Computed values

Formula  Space group  Case  Method  Remark  Result
gas-phase reaction SiH<sub>3</sub>N(CH<sub>3</sub>)<sub>2</sub> + CH<sub>3</sub>SH → SiH<sub>3</sub>SCH<sub>3</sub> + HN(CH<sub>3</sub>)<sub>2</sub>  -  -  ωB97X-D3(BJ)  -  ΔS of reaction at 1 bar and 298 K 1.3 J/(mol K); zero-point energy correction to the reaction enthalpy 8.0 kJ/mol
vacancy-compensated, anion-doped Pca2₁ HfO<sub>2</sub> with N on 3.12% of anion sites and 1.56% of O sites empty  -  (111) film at 0% biaxial strain, Hf32O61N2 cell, uniform polarization reversal with the polar and spacer layers swapping roles  r2SCAN+rVV10  this method missed its lab check; another path to the same state is lower; real films switch at far lower fields  forward intrinsic coercive field (maximum-slope estimate from the switching path) 17.1 MV/cm; intrinsic coercive field from max. dE/dP along the path, backward switching 14.4 MV/cm
F-43m BAs with [O_As] = 2.3×10²¹ cm⁻³ (6.25% of As sites)  -  periodic array of neutral dopants, at the undoped r2SCAN lattice, site symmetry mm2, no spin-orbit coupling  LAK on r2SCAN geometries  not checked against measurements; the valence band edge is ill-defined  computed band center of the lowest spin-majority impurity band in the band gap, measured from the valence band maximum 0.20 eV; computed bottom of the lowest in-gap impurity band (majority spin) above the VBM 0.01 eV; computed majority-spin lowest impurity band in the gap, top above the valence band maximum 0.34 eV; occupancy of the lowest majority-spin impurity band in the band gap 100 %; oxygen share of the lowest majority-spin impurity-derived band in the band gap 6 %; O-neighbor weight of the lowest impurity band in the majority-spin gap 47 %
A-type La<sub>2</sub>O<sub>3</sub>  -  carbon on the oxygen site (C<sub>O</sub>), net spin 1 μB at charge +5 and 0 μB at charge +4, in a metastable form at charge +4  r2SCAN meta-GGA  one charge is never the lowest (negative U); an unsure charge correction; this method missed its lab check  (+4/+5) defect level above the top of the valence band 1.76 eV; (+4/+5) defect level below the bottom of the conduction band 2.46 eV
the reactant complex of the gas-phase protolysis Al(CH3)(OH)Cl + H2O → Al(OH)2Cl + CH4  -  singlet  r2SCAN-D4//ωB97X-D3(BJ)  not checked against measurements  relative enthalpy at 298 K (vs. separated reactants) -90.5 kJ/mol
a-SiO<sub>2</sub> with 1.4 free OH/nm²  -  one impact of a neutral 50 eV Ar atom, incident along the normal, aimed at a point 0.1 Å from the highest Si atom, on a line that passes 1.28 Å from O at the top and 1.96 Å from H 0.1 Å above the top, slab at 0 K  r2SCAN meta-GGA  not checked against measurements; the slab is thin for this impact; one trajectory, not a mean; a learned potential made the glass  post-impact energy of the relaxed slab and all species leaving it, kinetic energy excluded, with respect to the original slab and the isolated projectile 4.90 eV
gas-phase ligand exchange Cu(acac)2 + Si2H6 → CuH(acac) + CH3C(O)CHC(CH3)OSiH2SiH3  -  acac: acetylacetonate  r2SCAN-D4//ωB97X-D3(BJ)  not checked against measurements  298 K reaction enthalpy 126.8 kJ/mol
Se at the Cu(111)/bcc Ta(110) coincidence interface  -  one solute atom per 0.78 nm², matched at 14:10 surface cells, rotated by 10.2°, Ta strained by 3.1% and -2.7%  r2SCAN meta-GGA  this method missed its lab check; an idealized interface, with no sites tried inside the Ta; the conductor would break within itself first  Δ(2γ_int) per solute atom in the Rice-Wang model, solute on the Cu fracture surface (negative = embrittling) -1.48 eV; change in work of separation per area for cleavage that leaves the solute on copper -0.31 J m-2
Ge(111), with one H on each top Ge atom  -  etch step (*Ge)GeH2(OH) → *GeH + GeH(OH)(g) (GeH(OH) leaving), 1.25 nm² cell  transition-state theory on HSE06-D3(BJ)//r2SCAN+rVV10 with a ωB97M-V cluster correction  r2SCAN+rVV10 missed its lab check on barriers  lg(k/s⁻¹) for surmounting the energy barrier at 25 °C -17.3; lg(k/s⁻¹) for surmounting the energy barrier at 250 °C -3.8; lg(k/s⁻¹) for surmounting the energy barrier at 600 °C 3.5
Co adatom on bare AlN(10-10)  -  unreacted with the surface  r2SCAN+rVV10  this method missed its lab check  E<sub>bind</sub> vs. free atom (> 0 if bound) 2.72 eV
monoclinic HfO<sub>2</sub>  -  strontium–vacancy defect pair (Sr<sub>Hf</sub>–V<sub>O</sub>), on the O site with 3 Hf neighbours at a mean 2.08 Å, net spin 0 μB at charge +2 and 1 μB at charge +1, in a metastable form at charge +1  DD-r2SCAN  one charge is never the lowest (negative U); such values missed their lab check  photoluminescence linewidth at 0 K for recombination of a conduction-band electron with the defect in charge state +2 0.49 eV
low-density amorphous InGaZnO<sub>4</sub> (4.75 g/cm³)  -  Ga atom (bonded to 4 O; 3.30 Å from the defect) at an O vacancy (charge +2; the missing O was bonded to 2 Ga and 2 Zn; nearest metals Ga at 1.7 Å, Zn at 2.1 Å, Ga at 2.5 Å, Zn at 2.7 Å and Ga at 3.1 Å)  r2SCAN meta-GGA  not checked against measurements; a learned potential made the glass; includes a lasting rearrangement of the glass; without the cell's charged background, about 0.2 eV higher per unit of positive charge; with the core hole its sign may differ  initial-state Ga 1s core-level binding energy shift relative to the Ga average in the defect-free film 0.20 eV; Ga 1s binding energy shift in the initial-state approximation, relative to the same atom without the defect 0.10 eV
bare Co(0001)  -  Cl atom (bonded to 3 Co of the surface; one of 2 alike) of reacted GaCl3 (split into ClGa (on Co) and 2 × Cl (on Co)), coverage 1.19 per nm²  PBEsol ΔSCF on r2SCAN+rVV10 geometries  its lab check passed, but had no case like this; other products may be lower  Cl 2p3/2 core-level binding energy relative to E<sub>F</sub> (calibrated against one experimental peak) 198.73 eV
crystalline NiF<sub>2</sub>  P42/mnm  etch reaction NiF2(s) + 2 pyridine(g) → NiF2(py)2(g) (py = pyridine)  RPBE//r2SCAN+rVV10  only r2SCAN+rVV10 has a lab check's verdict; a structure isn't fully relaxed; another spin state is close in energy  overall ΔE per removed atom -0.42 eV
Sn adatom on bare TiC(100)  -  -  r2SCAN+rVV10  -  distance to the closest C atom at the transition state for the easiest surface hop 2.20 Å; h<sub>TS</sub> of the easiest hop (zero at the clean surface's outermost atom) 2.16 Å; Bader charge at the transition state for the most favourable hop 0.36 e; magnitude of the adatom's Hirshfeld magnetic moment (spin only) at the easiest hop's transition state 0.43 μB
the aqueous equilibrium [La(C3H2O4)(H2O)8]⁺ ⇌ [La(C3H2O4)(OH)(H2O)6] + H2O + H⁺  -  ligand, in any protonation state: malonate  ωB97M-V/SMD//B3LYP-D4 with no outer waters and a literature proton hydration energy  this method missed its lab check; the method's mean absolute error on like measurements is 4.1 log units  acid dissociation exponent at 25 °C 10.9; standard-state reaction Gibbs free energy (25 °C) 62.4 kJ/mol
polar orthorhombic ZrO<sub>2</sub> (space group 29) with cation-site La at 6.25% and compensating O vacancies on 1.56% of the O sublattice  -  clamped to the polar phase's (001) plane at +1% biaxial strain, in its own lowest orientation, one quasi-random Zr30La2O63 cell  HSE06 on r2SCAN+rVV10 geometries  not checked against measurements  computed E<sub>gap</sub> (counting any defect levels) 4.92 eV
silicon nitride Si-N scission by OH⁻ with N(CH<sub>3</sub>)<sub>4</sub>⁺ (aqueous, cluster model Si(NHSiH<sub>3</sub>)<sub>2</sub>(NH<sub>2</sub>)-NH<sub>2</sub>)  -  3 further explicit waters, etchant at 1 mol/L, its parts already together, associative path  ωB97M-V/SMD//B3LYP-D4  this method missed its lab check; in ωB97M-V/SMD it lies below a neighboring minimum, so is no barrier from that side  TS2 free energy referenced to the free reactants (H-transfer step, T = 25 °C) 24.5 kJ/mol
single Ir adatom on the Au(100) surface  -  -  DFT (PBEsol)  the same calculation in r2SCAN+rVV10 missed its lab check on metal adatoms; the adatom is metastable, as it's lower once it enters or rearranges the surface; functionals disagree on its spin  adsorption energy referenced to the isolated gas-phase atom (negative if bound) -5.342 eV
the reactant complex of the gas-phase protolysis PtF6 + CH3SH → Pt(CH3S)F5 + HF  -  triplet  ωB97X-D3(BJ)  -  entropy minus the summed entropies of the isolated reactants, all at 1 bar and 298 K -123.5 J/(mol K); sum of Hirshfeld charges on the atoms of the first reactant -0.45 e; integrated spin density on the atoms of reactant 1 1.00
amorphous oxide of In and Zn in the atomic ratio 1:3  -  Zn atom (with a share of the trapped electrons; neighbours O at 2.01, 2.02 and 2.04 Å; nearest metal Zn at 2.45 Å; 3.51 Å from the defect) at interstitial H (charge -1; as a hydroxyl; nearest metals Zn at 2.5 Å, Zn at 2.6 Å, Zn at 2.7 Å, Zn at 2.7 Å and Zn at 2.8 Å)  LAK on r2SCAN geometries  such values missed their lab check; a learned potential made the glass; it may ionize in a larger cell; metals trap two of the electrons, and in HSE06 such forms are almost never as stable as charge +1; includes a lasting rearrangement of the glass  C_Q (e²qQ/h) of ⁶⁷Zn 19.2 MHz; electric field gradient asymmetry parameter 0.57
unsupported (010) nanosheet comprising 6 cationic layers of orthorhombic Pca21-Hf<sub>0.5</sub>Zr<sub>0.5</sub>O<sub>2</sub>  -  polar axis c, Hf and Zr in alternate planes, 2×1 cell, bare, doped with 2 Gd for Hf and 1 O vacancy per 53 Å² cell, dopants in the outermost cation layer  r2SCAN on r2SCAN+rVV10 geometries  not checked against measurements  dissolution energy of bixbyite Gd<sub>2</sub>O<sub>3</sub> with displaced host cations forming monoclinic HfO<sub>2</sub> -0.096 eV per Gd; vacuum-level offset of the doped film minus that of the undoped film (dopant-side face relative to the opposite face) -1.78 eV
a single Co adatom on Ir(111) under 3% of biaxial compression  -  -  r2SCAN+rVV10  -  closest Ir separation at the energetically most favourable adsorption site 2.46 Å; h<sub>ad</sub> at the global-minimum site (zero at the clean surface's outermost atom) 1.95 Å; Bader charge at the preferred adsorption site 0.50 e; abs(m<sub>s</sub>) of the adatom from Hirshfeld partitioning, lowest-energy adsorption site 2.18 μB; relative energy of the hcp site with respect to the fcc site 0.002 eV
SiHCH3 adsorbed on Si-terminated HfSi(210) (axes b < c < a)  -  -  r2SCAN+rVV10//rev-vdW-DF2  the same calculation in rev-vdW-DF2 missed its lab check  formation energy relative to CH<sub>4</sub>(g), SiH<sub>4</sub>(g) and H<sub>2</sub>(g) -0.50 eV